First-principles data

crystal, symmetry, case, method, remark, result
H2(ads) on CoSi2(110) with Co/Si termination, -, -, rev-vdW-DF2, this method missed its lab check on binding energies, adsorption free energy in the harmonic approximation at 200 °C and 10 Pa 0.61 eV; adsorption free energy in the harmonic approximation at 300 °C and 10 Pa 0.81 eV; adsorption free energy in the harmonic approximation at 400 °C and 10 Pa 1.01 eV
"biaxially strained H-covered Si(001)-(2×1), ε = +1.5%", -, "reaction Ge (second layer) + Si (top layer) → Ge (top layer) + Si (second layer) (direct exchange between the top two layers; the two bonded atoms swap places directly, with no adatom or vacancy to help), lateral cell area of 2.44 nm²", r²SCAN+rVV10, not checked against measurements; a bare dimer is flat rather than buckled in some state; on this stretched face a flat dimer may be lower, "forward activation energy 3.67 eV; E_a,rev 3.55 eV"
amorphous In-Ga-Zn-O (In:Ga:Zn = 1:1:4), -, "O atom (of a hydroxyl; neighbours Ga at 1.88 Å (which has 4 O), Zn at 2.05 Å (5 O), Zn at 2.24 Å (5 O); H at 1.010 Å; 1.01 Å from the defect) at interstitial H (charge +1; as a hydroxyl; nearest metals Zn at 2.3 Å, Ga at 2.4 Å, Ga at 2.7 Å, Zn at 2.8 Å and Zn at 3.2 Å)", r²SCAN with half a core hole, such values missed their lab check; a learned potential made the glass; includes a lasting rearrangement of the glass, E_onset(with defect) − E_onset(without defect) for the same atom's O K-edge absorption 1.88 eV; O K-edge XAS centroid shift vs. the same atom in the defect-free structure 1.50 eV
iridium, "Fm-3m, cubic", Ir di-vacancy, RPBE + transition-state theory with r²SCAN vibrations, "the same calculation in r2SCAN missed its lab check on diffusion in compounds, but not in pure metals", "log10 D_d (D_d in cm²/s, diffusivity of the defect itself, T = 300 °C) -15.8"
Ta(CH3O)3 on N-terminated ε-TaN(10-11), -, -, rev-vdW-DF2, -, nearest surface N distance from adsorbate Ta 2.08 angstrom; shortest Ta(adsorbate)–Ta(surface) bond length 2.72 angstrom; nearest surface Ta distance from adsorbate O 2.15 angstrom; max. Ta-O bond length (adsorbate) 2.09 angstrom; max. C-O bond length (adsorbate) 1.45 angstrom
[Zr(OH)4(H2O)2](aq) + HF(aq) = [ZrF(OH)3(H2O)2](aq) + H2O, -, -, PBE0-D3(BJ)/SMD//B3LYP-D4 with no outer waters, "not checked against measurements, and ωB97M-V/SMD's mean absolute error on binding constants is 8.1 log units", logarithmic equilibrium constant log K at 25 °C 11.6
an isolated pair of neutral S and Ge atoms, -, "lowest electronic state found, relative to the separate atoms", scalar-relativistic CCSD(T), not checked against measurements, interatomic potential at 0.5 Å 1013.2 eV; interatomic potential at 0.6 Å 560.2 eV; interatomic potential at 0.7 Å 316.8 eV; interatomic potential at 0.8 Å 190.6 eV; interatomic potential at 0.9 Å 120.6 eV; interatomic potential at 1 Å 78.12 eV
a (110) superlattice of perovskite SrTiO3 and BaZrO3, -, "1 and 1 cation planes in turn, stress-free, space group Fmm2, pseudocubic axes a ≤ b", DFT-PBEsol, "not checked against measurements; the cell is polar, so this may be a frozen ferroelectric's response; omits the quantum motion that keeps real SrTiO3 non-polar", P_ionic from formal oxidation states 23.6 μC/cm²